With r2SCAN meta-GGA, we obtain for Sr3SnNb8O24 [#5] a magnetic moment of 0.00 μB per atom.
Calculations on Sc3B5Sb [#63] with r2SCAN meta-GGA yield a magnetic moment of 0.00 μB per atom.
Calculations on Mg3In2P4 [#112] with r2SCAN meta-GGA yield a magnetic moment of 0.00 μB per atom.
With HSE06 hybrid DFT, we obtain for Be3WN4 [#215] a magnetic moment of 0.00 μB per atom.
With r2SCAN meta-GGA, we obtain for AgMn4Se8 [#216] a magnetic moment of 1.00 μB per atom.
With r2SCAN+rVV10, we obtain for Pd29Se4 [#111] (remark: the magnetic order is undecided) a magnetic moment of 0.22 μB per atom.
Calculations on BeB12H12 [P62] with r2SCAN meta-GGA yield a magnetic moment of 0.00 μB per atom.
Calculations on UO2(SeO3) [#11] with r2SCAN+rVV10 yield a magnetic moment of 0.00 μB per atom.
With r2SCAN+U, we obtain for FeNbO4 [#12] a magnetic moment of 0.00 μB per atom.
With vdW-DF3-opt2, we obtain for InSbO3 [R-3] a magnetic moment of 0.00 μB per atom.
Calculations on NbMo2Ga2B4 [#71] with r2SCAN meta-GGA yield a magnetic moment of 0.00 μB per atom.
Calculations on YAu3Zn2 [#164] with DFT (PBEsol) yield a magnetic moment of 0.00 μB per atom.
With r2SCAN meta-GGA, we obtain for MoPd25Sn6 [#221] a magnetic moment of 0.00 μB per atom.
With r2SCAN+rVV10, we obtain for HgCd3TeSe3 [#160] a magnetic moment of 0.00 μB per atom.
With r2SCAN meta-GGA, we obtain for P3O6N [#190] a magnetic moment of 0.00 μB per atom.
Calculations on chalcopyrite CuBS2 with r2SCAN+rVV10 yield a magnetic moment of 0.00 μB per atom.